Simulation summary

formula  space group  system  theory  remark  result
Ag2 Al2 S1 Te3  C2, no. 5  point defect O_S, substituted fraction x = 1/4  DFT-PBEsol  -  substitution energy -1.76 eV
Pt10InGa5  P2/m  -  DFT-r2SCAN  -  transverse speed of sound in a polycrystal 1.747 km/s; elastic Debye temperature 236.4 K
CuPtBiS3 (copper platinum bismuth sulfide)  P2_12_12_1, no. 19  point defect Se_S (next to 1 Cu and 2 Pt), substituted fraction x = 1/24  r²SCAN+SOC  doubtful: it includes the strain energy of another functional's geometry  substitution energy 0.34 eV
Ti-Ni-Ga compound TiNi2Ga  P4/mmm, no. 123  neutral point defect V_Ti, 32-site supercell  DFT-r2SCAN  -  density of states within about 0.4 eV of the Fermi level 0.699 states/eV per atom
HfV3In2C2  P3m1  (11-20) surface, 7.6 Å film  HISS  doubtful: it includes the strain energy of another functional's geometry  surface energy 2.09 J/m2
PtSnSe (platinum tin selenide)  Pca2_1, no. 29  (1 0 0) surface, 6.3 Å thick  DFT-HSE06  -  theoretical smallest direct gap 0.723 eV
InAlP2 (indium aluminum phosphide)  Cm, no. 8  point defect Se_P (site 1 of 6), substituted fraction x = 1/18  DFT-HSE06  doubtful  substitution energy 0.73 eV
RbSb2 (rubidium antimonide)  C2/m, no. 12  (1 1 0) surface, 8.0 Å thick  mBEEF  doubtful: it includes the strain energy of another functional's geometry  surface energy 0.33 J/m2
RbKZnGe (rubidium potassium zinc germanide)  Amm2, no. 38  -  r²SCAN0  -  volume 32.9 Å³/atom
La-Ag-Al compound LaAg2Al2  I4/mmm, no. 139  point defect In_Ag, x_In = 25%  HSEsol+SOC  -  density of states within about 0.4 eV of the Fermi level 0.356 states/eV per atom
AuIn6Bi2  P2/m  (100) surface, 13.4 Å film  WC  -  density of states within about 0.2 eV of the Fermi level 0.449 states/eV per atom
ZrIr2In  I4/mmm  (100) surface, 8.6 Å film  DFT-r2SCAN  -  work function 4.17 eV
Ti-Ta-Ru compound TiTaRu6  P4/mmm, no. 123  neutral point defect V_Ru (next to 8 Ru, 2 Ta and 2 Ti), 32-site supercell  r²SCAN+SOC  -  density of states within about 0.4 eV of the Fermi level 1.075 states/eV per atom
As1 Fe2 La1 N1  Cmcm, no. 63  -  DFT-PBEsol  -  density of states within about 0.4 eV of the Fermi level 0.713 states/eV per atom; shear modulus (Hill average) 89.90 GPa; Young's modulus (Hill average) 229.4 GPa; Poisson's ratio (Hill average) 0.276; longitudinal speed of sound in a polycrystal 5.992 km/s; transverse speed of sound in a polycrystal 3.335 km/s
Ti6O (titanium oxide)  Cmmm, no. 65  (0 1 0) surface, 8.1 Å thick  BEEF-vdW  -  density of states within about 0.2 eV of the Fermi level 1.396 states/eV per atom
Cd2STe  R3m  neutral Cd-on-Te antisite (site 2 of 4), 48-atom cell, from the pure elements  DFT-r2SCAN  doubtful  formation energy 3.11 eV